Calculated properties

InGaZnO4 in the amorphous phase, Ga atom (bonded to 4 O; 3.21 Å from the defect) at interstitial H (charge -1; as H on metal; nearest metals In at 1.8 Å, In at 1.9 Å, Ga at 3.1 Å, Ga at 3.2 Å and Zn at 3.4 Å)
functional: HSE06 on r2SCAN geometries
remark: such values missed their lab check; a learned potential made the glass; usually not the lowest form at this charge; includes a lasting rearrangement of the glass
⁷¹Ga C_Q: 13.5 MHz